Calculated properties

When the neutral point defect v$_{Se}$ (site 2 of 4) in HgMgSe$_{2}$ (#1) (32-atom cell) is calculated with GW (G0W0 from r2SCAN), the calculated largest gap near E$_{F}$ is 2.065 eV and the calculated occupied-unoccupied gap is 2.065 eV.

When the neutral point defect v$_{S}$ (site 2 of 2) in HgS$_{4}$Te$_{2}$Zn$_{5}$ (#146) (24-atom cell) is calculated with r²SCAN, the calculated largest gap near E$_{F}$ is 1.133 eV and the calculated occupied-unoccupied gap is 1.133 eV.

When the (100) Pb$_{4}$Se$_{5}$Sn surface (#71) (8.6 Å film) is calculated with AM05, the calculated E$_{g}$^dir is 1.136 eV.

When the point defect Bi$_{Pb}$ (site 2 of 2) in As$_{2}$NaPb$_{2}$Rb (#156) (1 in 8) is calculated with HSE (remark: doubtful: it includes the strain energy of another functional's geometry), the substitution energy E$_{sub}$ is 0.6 eV.

We ran r2SCAN+SOC on the (100) surface of CaRh2GaGe (I4mm) (10.4 Å film) and found that its DOS within ~0.2 eV of E$_{F}$ is 0.543 states/eV per atom.

We ran WC on the (110) AsMnRu$_{2}$ surface (#225) (8.4 Å film) and found that its magnetic moment per atom is 0.8 μB per atom.

When the (010) In$_{2}$Mg surface (#8) (5.0 Å film) is calculated with HSE, the WF is 3.9 eV.

We ran r²SCAN on a (11-20) film of AlHSiSr (about 8 Å thick) and found that its calculated E$_{g}$^dir is 1.005 eV.

We ran r²SCAN on the neutral point defect v$_{Ir}$ in Ba$_{2}$IrMnO$_{6}$ (#225) (40-atom cell, from the pure elements) (remark: doubtful) and found that its defect formation enthalpy ΔH$_{f}$ is 3.3 eV.

When the (11-20) surface of Pb2SnSeTe2 (P3m1) (6.7 Å film) is calculated with GGA-PBEsol, the specific surface energy is 0.5 J/m².

We ran r²SCAN on Cr$_{2}$Nb$_{2}$Ti$_{2}$V (#12) and found that its density ρ is 6.897 g/cm³, its average nearest-neighbor distance ⟨d$_{NN}$⟩ is 2.609 Å, its unit-cell edge length a is 9.656 Å, its lattice constant b is 3.080 Å, its lattice parameter c is 7.156 Å and its conventional unit cell angle β is 99.00 °.

When BaSSe (#11) is calculated with r2SCAN+D3(BJ), the V/N is 30 Å^3/atom.

When the (100) Cu$_{8}$In surface (#139) (3.9 Å film) is calculated with HSE (remark: doubtful), the WF is 4.1 eV.

We ran MS0 on the (010) MoNbW$_{2}$ surface (#71) (9.0 Å film) and found that its WF is 4.6 eV.

We ran HSE on a (101) film of GaSiZr$_{4}$ (about 8 Å thick (on the ordered crystal's own axes), with Al for the outermost Ga) and found that its calculated energy gap is 0.0 eV.

We ran TM on the neutral point defect v$_{Al}$ (10-fold site) in Al$_{9}$Co$_{2}$Y$_{3}$ (#71) (28-atom cell) and found that its DOS within ~0.4 eV of E$_{F}$ is 0.506 states/eV per atom.

When a (11-20) film of CMoTi (about 8 Å thick, with Zr for the outermost Ti) is calculated with GGA-PBEsol, the DOS within ~0.2 eV of E$_{F}$ is 0.770 states/eV per atom.

We ran rev-vdW-DF2 on a sheet of Mo$_{3}$NbS$_{8}$ (#8) (2 layers) and found that its WF is 6.0 eV.

When GaHSiSr (#156) is calculated with HSE12, the calculated E$_{g}$^dir is 1.940 eV.

When MgCu2Se2 (R-3m) is calculated with GGA-PBEsol, the V/N is 18 Å^3/atom.

When GeSe$_{3}$Sn (#14) is calculated with rVV10, the average electron effective mass is 0.56 m_e.

We ran GGA-PBEsol on the (010) surface of Ag2ZnIn2S5 (Cm) (7.9 Å film) and found that its ionization energy is 5.6 eV.

When the (11-20) surface of BaZnAl2 (R-3m) (4.3 Å film) is calculated with r²SCAN, the average nearest-neighbor distance ⟨d$_{NN}$⟩ is 2.832 Å, the film thickness t from the outermost nuclear positions is 2.492 Å and the minimum nearest-neighbour distance is 2.553 Å.

When the neutral point defect v$_{Pd}$ in PdRh$_{3}$Y$_{4}$ (#123) (32-atom cell, from the pure elements) is calculated with PET-MAD-S 1.6 (machine-learned potential), the defect formation enthalpy ΔH$_{f}$ is 1.9 eV.